WMoSe4 [P-6m2], neutral Se interstitial, 24-atom cell by rVV10 → largest shift of a host atom 0.330 Å